| crystal | space group | functional | calculated smallest direct gap [eV] |
|---|---|---|---|
| CdBH₅ | C2/c | B3PW91 | 3.960 |